compound & space group & case & method & remark & result \\
\hline
C$_{6}$H$_{8}$B$_{2}$O$_{4}$ & #2 & (010)-plane biaxial strain: +1.2% & DFT (LDA) & doubtful & hole mass (harmonic mean over directions) 1.713 m_e \\
BiCsSe$_{2}$ & #166 & with the lattice vectors of SmCsSe$_{2}$ & DFT-PBEsol & - & bulk modulus 36 GPa \\